DFT results

Crystal, Symmetry, Functional, Result
Ti8MnAl2 intermetallic, Immm, r2SCAN, C11 228 GPa; C12 57.8 GPa; C13 63.5 GPa; C22 198 GPa; C23 67.0 GPa; C33 201 GPa
simple cubic Po, -, r2SCAN+rVV10, average atomic basin volume of polonium from Bader analysis 36.5 Å3